With r²SCAN, we obtain for Ag5GaSi2O8 in P-4 an atomic volume of 14 Å³ per atom.
With r²SCAN, we obtain for tetragonal CsTa₁₄Nb₄W₁₆S₄ in P4/mmm an atomic volume of 18 Å³ per atom.
Calculations on orthorhombic BaBeO₂ in Cmce with r²SCAN yield an atomic volume of 13 Å³ per atom.
With r²SCAN, we obtain for triclinic Hf₃Ni₇ in P-1 an atomic volume of 13 Å³ per atom.